{"compound": "bare ZrO2(001) (monoclinic, rearranged, 11.2 HCl adsorbed per nm²)", "system": "cell area 1.07 nm²", "method": "r²SCAN+rVV10", "remark": "a rebuilt layer, which a real surface needn't reach; from a provisional projection", "initial-state average ICOHP of the back bonds to Zr left unbroken, for surface O that gains 1 added H neighbours [eV]": -5.81, "avg. ICOHP (O–Zr back bonds, intact), after modification, surface O bound to 1 added H [eV]": -4.25}